With SevenNet-0 (machine-learned potential), we obtain for GaAl$_{4}$P$_{4}$As (space group Imm2) a shear modulus (Hill average) of 33.16 GPa, a Young's modulus (Hill average) of 87.76 GPa, a Poisson's ratio (Hill average) of 0.324, a Vickers hardness (empirical estimate) of 5.006 GPa, a longitudinal speed of sound in a polycrystal of 6.582 km/s and a transverse speed of sound in a polycrystal of 3.362 km/s.